First-principles data

Task: estimate the ωB97M-V//PBE0-D3(BJ) result for the gas-phase reaction Co(acac)2 → Co(acac) + acac (acac: acetylacetonate) (remark: not checked against measurements).
Answer: enthalpy of reaction at 298 K 439.8 kJ/mol

Q: What does r2SCAN-D4//ωB97X-D3(BJ) give for the gas-phase abstraction Al(CH3CH(CH3)O)(CH3)2 + CH3 → Al(CH3CH(CH3)O)(CH2)(CH3) + CH4?
A: The ΔH_rxn at 298 K is -22.6 kJ/mol.

Task: estimate the PW6B95-D3(BJ)//ωB97X-D3(BJ) result for the gas-phase insertion ZrF4 + SiH2 → Zr(SiH2F)F3 (remark: the same calculation in ωB97M-V missed its lab check on transition metals' reaction enthalpies).
Answer: ΔH_rxn at 298 K -120.4 kJ/mol

Task: estimate the CCSD(T)//PBE0-D3(BJ) result for the gas-phase reaction IrCp(chd) + H2 → IrH(chd) + CpH (chd: 1,3-cyclohexadiene) (remark: not checked against measurements).
Answer: enthalpy of reaction at 298 K 248.3 kJ/mol

Task: estimate the CCSD(T)//PBE0-D3(BJ) result for the gas-phase reaction SiF3(NHEt) → SiHF3 + HN=CHMe (remark: not checked against measurements).
Answer: enthalpy of reaction at 298 K 161.3 kJ/mol

Q: What does r2SCAN-D4//PBE0-D3(BJ) give for the gas-phase reaction MoOI2 → MoI2 + O (remark: not checked against measurements)?
A: The enthalpy of reaction at 298 K is 651.3 kJ/mol.

Q: What does r2SCAN-D4//PBE0-D3(BJ) give for the gas-phase reaction GeCl3(O2CH) → GeHCl3 + CO2 (remark: not checked against measurements)?
A: The enthalpy of reaction at 298 K is -5.2 kJ/mol.

Task: estimate the r2SCAN-D4//PBE0-D3(BJ) result for the gas-phase reaction cod → cyclo[CH2CHCHCH2CHCHCHCH] + H2 (cod: 1,5-cyclooctadiene) (remark: not checked against measurements).
Answer: enthalpy of reaction at 298 K 106.9 kJ/mol

Task: estimate the r2SCAN-D4//ωB97X-D3(BJ) result for the addition MoO2Cl2(g) + BCl3(g) → MoO(BCl2O)Cl3(g) (remark: not checked against measurements).
Answer: ΔH_rxn at 298 K -53.6 kJ/mol

Task: estimate the PBE0-D3(BJ)//ωB97X-D3(BJ) result for the gas-phase reaction HfCl4 + Si(NH2)4 → Hf(NHSi(NH2)3)Cl3 + HCl (second reactant: a molecular model of an amino group; surface modeled: silicon nitride) (remark: not checked against measurements; the pair has a much lower bound form, so the molecule may stay on the site instead; the new group bends back onto the metal, which a surface may not allow).
Answer: ΔH_rxn at 298 K -4.8 kJ/mol

Task: estimate the rev-vdW-DF2//PBE0-D3(BJ) result for the gas-phase reaction TiF3 → TiF2 + F.
Answer: enthalpy of reaction at 298 K 653.2 kJ/mol

Q: What does ωB97M-V//PBE0-D3(BJ) give for the gas-phase reaction RhCl3 → RhCl2 + Cl (remark: not checked against measurements; unsure, as CCSD(T) disagrees; a ground state's spin is unsure)?
A: The enthalpy of reaction at 298 K is 190.3 kJ/mol.